Computed values

At the DFT-r2SCAN level, the (010) NbRh surface in P21/m, #11 (9.1 Å slab) shows a mean NN distance of 2.610 Å, a slab thickness d between the centres of the outermost atoms of 6.816 Å and a minimum distance between any two atoms of 2.606 Å.

According to PET-MAD-S 1.6 (machine-learned potential), Al6As3PSb2 in Pm, #6 has an enthalpy of formation of -0.47 eV per atom.

At the DFT-PBEsol level, the (11-20) Al2Co2Cu3 surface in R3m, #160 (6.5 Å slab) shows a surface energy per unit area of 1.63 J m⁻².

According to DFT-r2SCAN, Bi5O12Sc2Y in P1, #1 has an onset energy of strong light absorption (abs. coeff. 10/μm) of 3.462 eV, a spectral reflectance at 589 nm of 18.12 %, an index of refraction n for 589 nm light of 2.483, an imaginary refractive index (589 nm) of 0.000, an index of refraction n for 193 nm light of 2.275 and an imaginary refractive index (193 nm) of 1.611.